Computed values

r²SCAN run on Cl at the Σ3 symmetric tilt boundary with (112) boundary plane and [1-10] tilt axis in fcc Rh, Rh substitutional site, 0.5 Å off the boundary plane, 1 solute/0.71 nm² (remark: this method missed its lab check) finished: dopant or impurity segregation energy, bulk Rh substitutional site as zero (negative if trapped) = -1.07 eV